Simulation summary

compound	space group	system	theory	remark	result
nickel monosilicide (NiSi)	Pnma	free-standing [100] nanowire (d = 0.77 nm), 20 atoms per repeat, as Ni10Si10	DFT-r2SCAN	partly reconstructed from the ideal cut	mean change in bond length on relaxing from the ideal cut 0.3 %; largest distance between nuclei across the wire 6.7 Å
low-density amorphous SiO2	-	one Ne atom, at one cell's bottleneck, centred 3.08 Å from the nearest atom of the undisturbed glass, closest contact Ne to O 3.08 Å	transition-state theory on r²SCAN+rVV10	not checked against measurements; the glass is a bond-switching model; may be far too high, as there is hardly a barrier; the barrier is only a lower bound for its path; a lower path may be missing; the top is approximate, as no saddle converged; uncertain by an order of magnitude or more; a real film may be far more permeable	log10 of the permeability in mol/(m s Pa) (that cell's, dilute gas, 25 °C) -11.4; log10 of the permeability in mol/(m s Pa) (that cell's, dilute gas, 200 °C) -11.8; log10 of the permeability in mol/(m s Pa) (that cell's, dilute gas, 400 °C) -12.0; log10 of the permeability in mol/(m s Pa) (that cell's, dilute gas, 900 °C) -12.1
3-atom Al cluster on the Co(0001) surface	-	lowest form found, unreacted with the surface	r²SCAN+rVV10	this method missed its lab check	binding energy per atom against isolated adatoms (positive if bound) 0.18 eV; energy to detach one atom as an isolated adatom 0.52 eV; energy per atom relative to the bulk metal -0.36 eV; binding energy per atom against free atoms (positive if bound) 4.10 eV
wurtzite AlN	P63mc	O on N's site next to a vacancy of N, in the lowest form on its migration path	DFT-HSE06	the pair may not be bound; a rival form or path lies close; not checked against measurements	lowest principal value of the elastic dipole (positive if it expands the crystal) (charge +2, Fermi level at the valence band top) -7.8 eV; middle principal value of the elastic dipole (positive if it expands the crystal) (charge +2, Fermi level at the valence band top) -7.5 eV; highest principal value of the elastic dipole (positive if it expands the crystal) (charge +2, Fermi level at the valence band top) 9.3 eV
dissociation of adsorbed CH2CHCHCH2O into adsorbed CH2CHCHCH2 and O on Rh(111)	-	-	RPBE//rev-vdW-DF2	-	activation barrier from the adsorbed reactant 0.71 eV
bare (0001) surface of α-Al2O3	-	Br atom (in Br3Si; bonded to Si, and to Al of the surface; one of 3 alike) of reacted SiBr4 (split into Br3Si (on Al and O) and Br (on Al)), coverage 0.73 per nm²	r²SCAN ΔSCF on r²SCAN+rVV10 geometries	its lab check passed, but had no case like this; other products may be lower	core-level Br 3d5/2 binding energy (from the vacuum level of the adsorbate-free surface, calibrated to one measured line) 75.17 eV
isolated P⁰–P⁰ atom pair	-	lowest electronic state found, relative to the separate atoms	scalar-relativistic CCSD(T)	not checked against measurements	interaction energy (0.4 Å apart) 1110.3 eV; interaction energy (0.45 Å apart) 813.3 eV; interaction energy (0.5 Å apart) 598.9 eV; interaction energy (0.6 Å apart) 343.1 eV; interaction energy (0.7 Å apart) 211.0 eV; interaction energy (0.8 Å apart) 137.0 eV
scandium trialuminide (Al3Sc)	Pm-3m	diffusion of interstitial boron	PBEsol + harmonic transition-state theory on rescaled r²SCAN geometries and vibrations	not checked against measurements	log10 of the diffusivity in m²/s (100 °C) -27.8; log10 of the diffusivity in m²/s (400 °C) -18.0; log10 of the diffusivity in m²/s (800 °C) -13.5; activation energy of diffusion (Arrhenius slope at 400 °C) 1.62 eV; log10 of the diffusion prefactor D0 in m²/s (400 °C) -5.9
amorphous TiO2 with 4.1 OH per nm²	-	reaction C5H13O2Si* + H* → C3H8 + C2H6O2Si* at a full inhibitor layer of trimethoxy(propyl)silane (bound by Si(nPr)(OMe)3 + H* → SiC5H13O2* + CH4O; 2.0 per nm²), 1.46 nm² cell	r²SCAN+rVV10	one patch of a glass that a learned potential made; other bonds change too	H-C distance at the transition state (a bond that the reaction forms) 1.42 Å; Si-C distance at the transition state (a bond that the reaction breaks) 2.08 Å; O-H distance at the transition state (a bond that the reaction breaks) 1.22 Å; lower bound on the transition state's imaginary frequency 1273 cm-1; zero-point correction to the activation barrier -0.15 eV
MoCp(CO)2 adsorbed on Mo(110)	-	-	rev-vdW-DF2	this method missed its lab check	formation energy (against Mo(s), CH4(g), H2O(g) and H2(g)) 4.88 eV
amorphous In-Ga-Zn oxide (In:Ga:Zn = 5:1:3)	-	O atom (bonded to 4 In; 2.22 Å from the defect) at interstitial H (charge +1; as a hydroxyl; nearest metals In at 2.6 Å, Zn at 2.6 Å, In at 2.6 Å, In at 2.6 Å and In at 2.7 Å)	DFT-r2SCAN	such values missed their lab check; a learned potential made the glass	quadrupole coupling C_Q of ¹⁷O 2.40 MHz; field-gradient asymmetry η 0.82
gas-phase reaction CoHF → Co + HF	-	-	CCSD(T)//PBE0-D3(BJ)	not checked against measurements	reaction enthalpy at 298 K 146.4 kJ/mol
low-density a-InGaZnO4 (ρ = 5.53 g/cm³)	-	O atom (bonded to 1 In, 1 Ga and 2 Zn; 3.81 Å from the defect) at interstitial H (charge -1; as a hydroxyl; nearest metals Zn at 2.4 Å, Zn at 2.5 Å, Zn at 2.7 Å, In at 3.2 Å and Ga at 3.3 Å)	DFT-r2SCAN	such values missed their lab check; a learned potential made the glass; it may ionize in a larger cell; metals trap two of the electrons, and in HSE06 such forms are almost never as stable as charge +1; includes a lasting rearrangement of the glass	quadrupole coupling C_Q of ¹⁷O -2.50 MHz; field-gradient asymmetry η 0.81
gallium nitride (GaN)	-	vacancy–arsenic defect pair (V_N–As_N), charge 0, spin 1/2, about Cs symmetry, nucleus: Ga with 4 N at 1.94 to 1.96 Å, 5.56 Å from the atom with the most spin, mean of 2 alike	DFT-HSE06	-	quadrupole coupling eQVzz/h of ⁶⁹Ga 6.30 MHz; field-gradient asymmetry η 0.31; net spin on the atom (in its Voronoi cell) 0.005 electrons; net s spin on the atom (in its PAW sphere) 0.002 electrons; net p spin on the atom (in its PAW sphere) 0.002 electrons; net d spin on the atom (in its PAW sphere) 0.001 electrons
bare Ru(0001)	-	reaction RuCp2 → C10H9Ru* + H* (by C-H scission; RuCp2 = bis(cyclopentadienyl)ruthenium) at a full inhibitor layer of acetylacetone (enol) (bound by Hacac → C5H7O2* + ½ H2; 2.5 per nm²), 1.57 nm² cell	r²SCAN+rVV10	the inhibitors move aside, over an unknown barrier	reacting C-H distance at the transition state 1.58 Å; reacting H-Ru distance at the transition state 2.10 Å; reacting C-Ru distance at the transition state 2.14 Å
layer of W adatoms on the W(110) surface	-	1.14 nm² cell	rev-vdW-DF2	lies above a mixture of thinner and denser layers in rev-vdW-DF2	work function (8.8 per nm²) 4.64 eV; mean Bader charge per adsorbate (8.8 per nm²) -0.11 e; work function (10.5 per nm²) 4.75 eV; mean Bader charge per adsorbate (10.5 per nm²) -0.09 e; work function (12.3 per nm²) 4.85 eV; mean Bader charge per adsorbate (12.3 per nm²) -0.08 e
silicon (Si)	-	substitutional silver impurity (Ag_Si)	DFT-r2SCAN	this charge state isn't settled	distance from the Ag atom to its nearest neighbour, Si (charge -1) 2.38 Å; displacement of the Ag atom from the lattice site (charge -1) 0.08 Å
lutetium-doped wurtzite GaN (33.3% of cation sites)	-	(0001) film at +3% biaxial strain, one quasi-random Ga32Lu16N48 cell	r²SCAN+rVV10	-	density 7.484 g/cm³; effective polar phonon frequency (perpendicular to c) 471 cm-1; effective polar phonon frequency (along c) 390 cm-1
gas-phase dissociative electron attachment e⁻ + AlH3(NMe3) → AlH2(NMe3) + H⁻	-	-	PBE0-D3(BJ)//ωB97X-D3(BJ)	not checked against measurements	thermochemical threshold energy at 0 K 2.96 eV
glassy SiO_x at x = 1.5 (Si44O66 structural model)	-	reaction Si-O + HF → Si-F + H-O of one molecule with one Si-O bond, at one 1.66 Å bond picked for a low transition state, with the attacked Si bonded to 3 O and 1 Si, and the leaving O to 2 Si at an angle of 121° to the bond	r²SCAN+rVV10	the glass is a bond-switching model; the highest of 2 saddles	calculated gap of the cell at Γ (at the transition state) 2.96 eV
a regular O atom near the interface of amorphous Al2O3 on amorphous InGa3Zn2O8	-	1.9 Å into the amorphous Al2O3 from interface 1, total charge +1, reaction: O-H → H on another O, sought towards the channel's middle	r²SCAN + harmonic transition-state theory	one path at one site in one model; may include a change elsewhere in the stack; only H's modes are counted; no tunnelling; not checked against measurements	kinetic isotope effect on the forward rate, hydrogen over deuterium (at 125 °C) 3.0; kinetic isotope effect on the forward rate, hydrogen over deuterium (at 400 °C) 2.0; kinetic isotope effect on the reverse rate, hydrogen over deuterium (at 125 °C) 2.7; kinetic isotope effect on the reverse rate, hydrogen over deuterium (at 400 °C) 2.0
N on O's site in amorphous In-Ga-Zn oxide (In:Ga:Zn = 2:1:2)	-	charge 0, with N bonded to Zn at 1.87 Å, In at 2.14 Å, In at 2.20 Å	DFT-r2SCAN	a learned potential made the glass	Bader charge of that N -1.13 e
tetragonal (P42/nmc) Hf0.5Zr0.5O2 with N on 1.56% of the anion sites and F on 1.56% of the anion sites	-	stress-free, one quasi-random Hf16Zr16O62NF cell	r²SCAN+rVV10	-	density 8.297 g/cm³; effective polar phonon frequency 175 cm-1
AlN (wurtzite), Li content 2.08% and Hf content 4.17% of cation sites	-	stress-free, one quasi-random Al45Hf2LiN48 cell	DFT-PBEsol	the same calculation in r2SCAN+rVV10 missed its lab check	electromechanical coupling kt² 10.1 %
vapor-phase conversion of RuF5 and SiH2Cl2 into RuHF4 and SiHCl2F by exchange of ligands	-	-	ωB97X-D3(BJ)	-	activation entropy at 298 K and 1 bar (from separated reactants, quartet path) -175.0 J/(mol K); zero-point contribution to the activation enthalpy (from separated reactants, quartet path) 5.3 kJ/mol
TS1 for Ga–As cleavage by HBr in the GaAs cluster model Ga(OH)2(H2O)-AsH2 in aqueous solution	-	3 further explicit waters, etchant at 1 mol/L, its parts already together, a path on which the metal first binds the new group; at this point: Ga-Br forms	B3LYP-D4/C-PCM	-	Ga-As distance (bond to the leaving group) 2.422 Å; magnitude of the imaginary frequency 45 cm-1; Ga-Br distance (forming bond) 3.054 Å; angle between the forming bond and the bond to the leaving group 89 degrees
the gas-phase reaction SiHCl3 → SiCl2 + HCl	-	-	transition-state theory on ωB97M-V//PBE0-D3(BJ)	not checked against measurements	log10 of the high-pressure rate constant in s⁻¹ (200 °C) -18.0; log10 of the high-pressure rate constant in s⁻¹ (300 °C) -12.3; log10 of the high-pressure rate constant in s⁻¹ (400 °C) -8.4
slab model of the orthorhombic Pca21 Hf0.5Zr0.5O2 (110) surface (free-standing, 8 cation layers)	-	polar axis c, Hf and Zr in alternate planes, with 1 × (O replaced by NH) on each face per 37 Å² cell	r²SCAN+rVV10	not checked against measurements	effective coordination number in cation layer 1 (counted from the surface, mean of both faces) 5.3; effective coordination number in cation layer 2 (counted from the surface, mean of both faces) 6.5; effective coordination number in cation layer 3 (counted from the surface, mean of both faces) 6.9; effective coordination number in cation layer 4 (counted from the surface, mean of both faces) 6.8
bare Cu(111) slab	-	reaction SiMe(NMe2)3 → SiMe(NMe2)2* + NMe2* (SiMe(NMe2)3 = tris(dimethylamino)(methyl)silane), 0.88 nm² cell	RPBE//r²SCAN+rVV10	r2SCAN+rVV10 missed its lab check on barriers; crowded by its periodic images	activation barrier (from the adsorbed state) 1.92 eV; transition-state energy (relative to the separated reactants) 3.35 eV
reaction Ru(EtCp)2(g) + SiH3CH3(g) → RuSi(s) + 2 cyclo[C(CHCH3)CHCHCHCH](g) + 1/7 cyclo[C(CCH2)CHCHCHCH](g) + 25/7 H2(g)	-	-	RPBE//rev-vdW-DF2	this method missed its lab check, putting depositions too far uphill	electronic reaction energy 2.09 eV; reaction free energy with each gas at 1 bar (200 °C) -0.92 eV; reaction free energy with each gas at 1 bar (300 °C) -1.43 eV; reaction free energy with each gas at 1 bar (400 °C) -1.94 eV
Si-Si bond oxidation by peracetic acid in water (Si cluster model SiHF2-SiH3)	-	3 further explicit waters, etchant at 1 mol/L, multistep oxidation	ωB97M-V/SMD//B3LYP-D4	this method missed its lab check	electronic energy of the reactant complex relative to the separated reactants -28.0 kJ/mol; electronic energy of the first transition state relative to the separated reactants (Si-O forms and H transfer) -18.2 kJ/mol; electronic energy of the intermediate relative to the separated reactants (adduct) -29.4 kJ/mol; electronic energy of the second transition state relative to the separated reactants (2 Si-O bonds form, Si-Si breaks and O-O breaks) 4.3 kJ/mol; electronic energy of the product complex relative to the separated reactants -594.8 kJ/mol
aqueous cleavage of the Si-H bond of Si-H at a corner of a ten-atom cage cut from silicon and capped with H, as on a (111) face (a cluster model of silicon) by OH⁻	-	3 further explicit waters, etchant at 1 mol/L, associative path	LC-ωPBE-D3(BJ)/SMD//B3LYP-D4	this method missed its lab check	Gibbs energy barrier at 25 °C (largest rise from the reactants or any minimum reached first) 107.8 kJ/mol; log10 of the Eyring rate per bond in s⁻¹ (25 °C, 1 mol/L of etchant) -6.1